Computed values

At the transition-state theory on optB88-vdW//r2SCAN+rVV10 level, the reaction [C4H9S]* + MoO2Cl2 → Cl* + [C4H9S]MoO2Cl at a full inhibitor layer of butanethiol (bound by BuSH + OH* → C4H9S* + H2O; 4.1 per nm²) on a-WO$_3$ with 4.1 OH/nm² (W native oxide model) (cell footprint 1.46 nm², gas pressure set to 10 Pa) (remark: not checked against measurements; one patch of a glass that a learned potential made; the separated products may be too high; with estimated vibrations) shows a log10 of the rate coefficient for desorption of the gaseous product in s⁻¹ at 400 °C of 11.1.

At the HSE06 ΔSCF level, an Al atom (bonded to 4 O at 1.71 to 1.80 Å; 1.5 Å into the amorphous Al2O3 from the interface) in a stack of Al$_2$O$_3$ on InP(001) (In-term.) (remark: atoms' shifts narrowly missed their lab check; one small model of the interface; the frozen core made Al's shifts 12% off in test molecules) shows an Al 2p BE shift (reference: mean peak position inside the amorphous Al$_2$O$_3$ film) of -0.59 eV.

According to HSE06 + Boltzmann transport with a constant mean free path, LaNi intermetallic (Cmcm) (relaxed using the r2SCAN functional, a the shortest axis and b the longest) (remark: the same calculation in r2SCAN missed its lab check; so anisotropic that a polycrystal's value can lie far from the mean) has an apparent carrier concentration from the magnitude of the mean Hall coefficient at 295 K of 5.95 ×10²² cm⁻³ and a Hall mobility at 295 K divided by the mean free path in nm of 0.855 cm²/(V s).

According to ωB97M-V/SMD//B3LYP-D4, the intermediate in the aqueous oxidation of the Si-Si bond of Si(OH)3-SiH3 (a cluster model of silicon) by H2O2 with F⁻ (3 further explicit waters, etchant at 1 mol/L, its parts already together, multistep oxidation; at this point: adduct) has a WBI(Si–Si_leaving) of 0.83, an IAO net charge q(Si) of the central atom of 1.52 e and a net atomic charge of the leaving Si from IAO population analysis of 0.26 e.